crystal & space group & system & method & remark & result \\
\hline
MoGaAl & Amm2 & (001) surface & r²SCAN & - & H$_2$ adsorption energy ΔE$_{ads}$ in the molecular state from r2SCAN -0.72 eV \\
pyrochlore yttrium hafnate & - & - & PBEsol & - & bulk modulus 179 GPa \\
Na3In2V3O12 & Ia-3d & - & r²SCAN & - & mean atomic volume 13 A^3/atom \\
K3Ba5Pt4Zn3C12P & P3m1 & - & r²SCAN+rVV10 & - & area-weighted mean surface energy from the Wulff construction 0.48 J m⁻²; area fraction of the dominant facet family in the Wulff shape 72 %; flatness of the Wulff polyhedron 4.98; elongation of the Wulff polyhedron 1; ECS sphericity 0.62; formation energy ΔE$_f$ for a 5 nm crystallite -0.278 eV per atom \\
orthorhombic Sn$_7$Al$_5$Ti$_{18}$N$_9$ & Amm2 & - & r²SCAN & - & mass density 5.76 g cm⁻³; decomposition energy ΔE$_d$ (compound minus competing phases) 25 meV atom⁻¹; cohesive energy E$_c$ 5.43 eV per atom; DOS at the Fermi level 0.42 per eV per atom \\
monoclinic VO$_2$F (vanadium dioxide fluoride) & C2/c & - & r²SCAN+U+rVV10 & - & bulk modulus 39 GPa \\
tetragonal Al$_9$Co$_2$La & I4$_1$/amd & (111)-oriented surface, no spin & r²SCAN & - & γ$_{surf}$ 1.3 J m⁻² \\
Ba2TiGeO6 & Fm-3m & (211) surface & r²SCAN & - & VBM depth below vacuum 5.9 eV \\
rhombohedral NdLiSe$_2$ & R$\bar{3}$m & - & r²SCAN+rVV10 & - & shear modulus 25 GPa; Young's modulus E 62 GPa \\
cubic Cu$_3$NaGe$_4$O$_{12}$ & Im$\bar{3}$ & - & r²SCAN & - & calculated band gap 0.0 eV \\
Ti26Ta3Nb3N32 & R3m & neutral N vacancy, N-rich & r²SCAN & - & formation energy E$_f$ 0.5 eV \\
tetragonal NbCu$_5$Sm$_2$Ba$_4$O$_{14}$ & P4/mbm & - & r²SCAN & 4f moments left out & maximum local moment m$_{max}$ 0.50 μ_B; μ$_{0M}$ 0.00 T; absolute spin polarisation at the Fermi level 0.00 %; E(lowest non-FM order) − E(FM) -64 meV per magnetic atom \\